Task: estimate the DFT (LDA) result for SrLi2GeS3Se (Cm, #8).
Answer: calculated min. direct gap 1.793 eV